First-principles data

According to transition-state theory on r²SCAN+rVV10, the reaction [C2H2N3]* + Ru(EtCp)2 → EtCp* + [C2H2N3]Ru(EtCp) (Ru(EtCp)2 = bis(ethylcyclopentadienyl)ruthenium) at a full inhibitor layer of 1,2,4-triazole (bound by triazole + NH2* → C2H2N3* + NH3; 3.4 per nm²), less one molecule per cell, on amorphous Si3N4 surface with 4.3 NH2 nm⁻² and 4.3 NH nm⁻² (1.16 nm² slab cell, gas phase at 10 Pa) (remark: not checked against measurements; from a constrained structure, not a true saddle; its edge-sharing tetrahedra may be unusually reactive; one patch of a glass that a learned potential made; the final products' energy is unknown; the slab has a lower form; with estimated vibrations) has a log10 of the net rate per site in s⁻¹, ignoring competing reactions (150 °C) of -55.9, a log10 of the net rate per site in s⁻¹, ignoring competing reactions (250 °C) of -45.5 and a log10 of the net rate per site in s⁻¹, ignoring competing reactions (350 °C) of -38.4.
According to LAK, La_Ti in the TiN(001)/m-HfO2(010)/TiN(001) stack with 3.7 excess O per nm² (electrode termination layer at interface 1, bonded to 5 N and 1 O atoms, sheet density 9.4×10¹³/cm²) (remark: one site in one model; not checked against measurements) has a formation energy at the electrode's Fermi level (against double hcp La and hcp Ti) of 2.51 eV.
According to LAK on r²SCAN geometries, a Ga atom (bonded to 5 O; 3.54 Å from the defect) at an O vacancy (charge 0; the missing O was bonded to 2 In and 1 Ga; nearest metals In at 1.8 Å, In at 2.3 Å, Ga at 3.0 Å, Ga at 3.1 Å and Ga at 3.3 Å) in amorphous InGaO_x (In/Ga = 1/1) (remark: such values missed their lab check; a learned potential made the glass) has a quadrupole coupling C_Q of ⁷¹Ga of 8.5 MHz.
At the DFT (r2SCAN) level, an In atom (bonded to 5 O and 1 H; to 6 O without the defect; 2.08 Å from the defect) at an O vacancy holding one H (charge -1; as H on metal; the missing O was bonded to 3 In; nearest metals In at 1.9 Å, In at 2.2 Å, In at 2.4 Å, In at 2.5 Å and Ga at 3.6 Å) in amorphous In-Ga-Zn-O (In:Ga:Zn = 5:1:6) (remark: not checked against measurements; a learned potential made the glass; it may ionize in a larger cell; metals trap two of the electrons, and in HSE06 such forms are almost never as stable as charge +1; includes a lasting rearrangement of the glass; without the cell's charged background, about 0.2 eV higher per unit of positive charge; with the core hole its sign may differ) shows an initial-state In 1s binding-energy shift (relative to its element's mean in the defect-free film) of 0.07 eV and an initial-state In 1s binding-energy shift (relative to the same atom without the defect) of 0.36 eV.
At the hybrid DFT (HSE06) level, the V_{La}-V_{O} complex in rhombohedral perovskite lanthanum aluminium oxide (charge-state-specific ground-state geometry) (remark: rough, as the host's stress is far from linear; depends on the cell's size; not checked against measurements) shows a relaxation volume (charge +1, Fermi level at the valence band top) of 2.7 Å³, a relaxation volume (charge +1, Fermi level at the conduction band bottom) of 1.3 Å³, a slope of the formation energy with tensile biaxial strain in the (001) plane (charge +1, Fermi level at the valence band top) of 105 meV/%, a slope of the formation energy with tensile strain under uniaxial stress along [100] (charge +1, Fermi level at the valence band top, minimum over orientations) of -39 meV/% and a slope of the formation energy with tensile strain under uniaxial stress along [100] (charge +1, Fermi level at the valence band top, maximum over orientations) of 63 meV/%.
At the RPBE on rescaled r²SCAN geometries level, a free-standing (100) nanofilm (thickness 1.24 nm) of cobalt disilicide (space group Fm-3m, no. 225) (9 atomic layers thick, Si-terminated top and bottom, top side covered with 7.1 ordered F adatoms per nm², current in the [011] direction at 300 K) (remark: not checked against measurements) shows a ballistic conductance per width of 12.5 G₀/nm, a ballistic conductance per cross-sectional area of 0.771 ×10¹⁵ S/m², a ratio to the bulk's ballistic conductance per area of 0.985, a ratio to the bulk's conductivity (at the same constant relaxation time) of 0.763 and a ratio to the clean film's ballistic conductance (along the same crystal direction) of 0.904.
At the RPBE//rev-vdW-DF2 level, Ru(acac)3(ad) + O(ad) → Ru(CH3C(O)CHC(CH2)O)(acac)2(ad) + OH(ad) at the ruthenium (10-15) surface (acac: acetylacetonate) shows an activation barrier from the separately adsorbed reactants of 1.95 eV.
According to HSE06//r²SCAN+rVV10, the InP(110) surface carrying 8.2 adsorbed fluorine atoms per nm², with no adsorbates beforehand (surface area of 1.47 nm² per cell) (remark: a rebuilt layer, which a real surface needn't reach; r2SCAN+rVV10 missed its lab check on level shifts) has a shift of the vacuum level from the unmodified surface (against the potential deep in the slab) of 1.18 eV.